According to TASK on r2SCAN geometries, rutile-phase GeO2 (space group P42/mnm) with 4.17% of the Ge atoms replaced by Ce (1.5×10²¹ cm⁻³) (neutral dopant array, unrelaxed cell (undoped r2SCAN lattice), site symmetry mmm, SOC off) (remark: not checked against measurements; another form is close in energy, and other methods may prefer it) has a calculated mean energy of the lowest impurity band in the gap (above the valence band edge) of 3.08 eV, a calculated bottom of the lowest impurity band in the gap (above the valence band edge) of 2.87 eV, a calculated top of the lowest impurity band in the gap (above the valence band edge) of 3.22 eV, a filling of the lowest impurity band in the gap of 0.0 %, a share on Ce of the lowest impurity band in the gap of 98 % and a share on Ce's neighbors of the lowest impurity band in the gap of 2 %. At the harmonic transition-state theory on optB88-vdW//rev-vdW-DF2 level, the reaction CH3CH2OH* → CH3CHOH* + H* on Rh(111) precovered with 1.9 (Cp) per nm² (1.57 nm² cell) (remark: the same calculation in rev-vdW-DF2 missed its lab check on clean surfaces' barriers; any barrier to entering the layer is left out) shows a log10 of the reaction probability per collision from the gas (300 °C, if the layer doesn't block it) of -2.6. According to r²SCAN, an In atom (bonded to 5 O; to 6 O without the defect; 2.57 Å from the defect) at an O vacancy holding one H (charge +1; as H on metal; the missing O was bonded to 2 In and 2 Ga; nearest metals Ga at 1.8 Å, Ga at 2.1 Å, In at 2.5 Å, In at 2.6 Å and In at 3.6 Å) in amorphous mixed oxide of indium, gallium and zinc in the atomic proportions 3:2:1 (remark: such values missed their lab check, which had only other elements; a learned potential made the glass) has a quadrupole coupling C_Q of ¹¹⁵In of 349 MHz and a field-gradient asymmetry η of 0.45. According to r²SCAN, Ta on the Si site at the coincidence interface between tetragonal MoSi2(110) and Ti-terminated TiN(111) (substituting at the most open Si lattice site, areal density one solute per 0.71 nm², 4:9 cell matching, rotation angle 0.1°, TiN in-plane strains of 0.9% and 0.6%) (remark: not checked against measurements; an idealized interface, with no sites tried inside the TiN) has a segregation energy from a substitutional site in bulk MoSi2 (negative if bound) of -1.01 eV. At the PBEsol on HSE06 geometries level, a substitutional Zn impurity at the Hf site (Zn(Hf)) in hafnium orthosilicate (I41/amd, no. 141) (charge -1, spin 1/2, about Cs symmetry, nucleus: O with 1 Si at 1.57 Å and 1 Hf at 2.09 Å, 2.54 Å from the atom with the most spin) (remark: this charge is never the stable one) shows an isotropic ¹⁷O hyperfine coupling a of -10.5 MHz, an axial ¹⁷O hyperfine coupling b (A∥ = a + 2b) of -20.9 MHz and a net spin on the atom (in its Voronoi cell) of 0.134 electrons. According to RPBE//rev-vdW-DF2, the surface reaction C2(ad) → 2 C(ad) on the (Al,Ru)-terminated RuAl(110) slab has an activation barrier from the adsorbed reactant of 1.32 eV. According to HSE, the Ta interstitial (Ta(i)) in baddeleyite-type hafnium dioxide (most stable geometry for each charge state) (remark: the supercell may bias an open shell's anisotropy; not checked against measurements) has a transition level above the valence band top at a hydrostatic volume change of -1.5% (+1/0) of 4.619 eV, a transition level above the valence band top at a hydrostatic volume change of +1.5% (+1/0) of 4.652 eV, a transition level above the valence band top at -2% biaxial strain in the (001) plane (+1/0) of 4.816 eV, a transition level above the valence band top at +2% biaxial strain in the (001) plane (+1/0) of 4.529 eV, a transition level above the valence band top at -1% strain under uniaxial stress along [100] (+1/0) of 4.685 eV and a transition level above the valence band top at +1% strain under uniaxial stress along [100] (+1/0) of 4.573 eV. According to rev-vdW-DF2, an ordered monolayer of the aminosilane C6H17NSi (O-H* + R-SiMe2(NMe2) → O-SiMe2R* + HNMe2, R = ethyl) on 4H-SiC (0001) bearing a single OH on each uppermost Si atom (Γ = 3.05 molecules nm⁻², 1/cell) (remark: on the hexagonally stacked one of this polytype's two terraces) has a mean number of bonds to the surface of 1 per molecule and a bond length from the molecule's Si to the surface's O of 1.68 Å. At the HSE06 + transition-state theory with a kT/h prefactor level, a Si dangling bond (backed by three C) near the interface of SiO2 on the polar faces of 4H-SiC (model 3) (0.6 Å into the 4H-SiC from interface 1, the Si face, (0001), of 4H-SiC against SiO2, total charge 0, reaction: Si• + NH3 → Si-NH2 + H) (remark: one path at one site in one model; the dangling bond's spin starts on another atom; the bonds that change differ from those named; the released atom ends up bonded, not free; not checked against measurements) shows a log10 of the zero-point-corrected forward rate per second (at 125 °C) of 6.0, a log10 of the zero-point-corrected forward rate per second (at 400 °C) of 9.0, a log10 of the zero-point-corrected reverse rate per second (at 125 °C) of -7.2 and a log10 of the zero-point-corrected reverse rate per second (at 400 °C) of 1.2. According to r²SCAN, a substitutional Br impurity at the Se site (Br(Se)) in MgZn7Se8 (F-43m, no. 216) (ordered alloy, 16e, local environment 3Zn+1Mg, average bond 2.47 Å) has a Bader charge of the Br atom (defect charge +1) of -0.69 e. According to rev-vdW-DF2, the band of the Al-O stretch of OH bonded to Al (mixed with the antisymmetric Al-O stretch of OH bonded to three Al; the 3rd highest in wavenumber of 3 such; one mode per cell) on amorphous Al2O3 with 7.2 OH per nm² (1.1 nm² cell) (remark: one small patch, and a learned potential made the glass) has a mean length of the stretching bonds of 1.812 Å. At the r²SCAN level, Mo impurity diffusion in bulk bcc-W (remark: this method missed its lab check) shows an activation energy including any defect formation of 5.43 eV. At the optB88-vdW//rev-vdW-DF2 level, SiH2CH3 adsorbed on Co/Si-terminated CoSi(100) precovered with 1.3 iPr-amd per nm² (1.56 nm² cell, iPr-amd: N,N'-diisopropylacetamidinate) (remark: the same calculation in rev-vdW-DF2 missed its lab check on clean surfaces) shows a formation energy (against CH4(g), SiH4(g) and H2(g)) of -0.96 eV. At the HISS level, a substitutional K impurity at the Ga site (K(Ga)) in monoclinic gallia (6-fold O-coordinated Ga site, mean distance 2.00 Å, total magnetic moment 1 μB for q = -1 and 0 μB for q = -2) (remark: one charge is never the lowest (negative U); the host also self-traps holes; such barriers missed their lab check, and real ones can be far lower) shows a Marcus capture barrier (hole capture at charge -2) of 0.13 eV. At the r2SCAN+rVV10 level, the reaction 1/2 O2(g) → O(surface) on O-covered Ag(111) at a coverage of 13.9 O atoms/nm², starting from the clean surface (surface unit cell of 0.86 nm²) (remark: this method missed its lab check; a rebuilt layer, which a real surface needn't reach) shows a mean reaction energy (from zero up to this coverage) of -0.55 eV and a mean reaction energy (from 10.4 per nm² up to this coverage) of -0.52 eV. At the RPBE//rev-vdW-DF2 level, Al(CH3)2F/D0_23-ZrAl3(110) (Al-terminated) (remark: the same calculation in rev-vdW-DF2 missed its lab check on binding energies; some starts fell apart, so it may be short-lived) shows a harmonic free energy of adsorption at 10 Pa (200 °C) of 0.62 eV, a harmonic free energy of adsorption at 10 Pa (300 °C) of 0.90 eV and a harmonic free energy of adsorption at 10 Pa (400 °C) of 1.18 eV.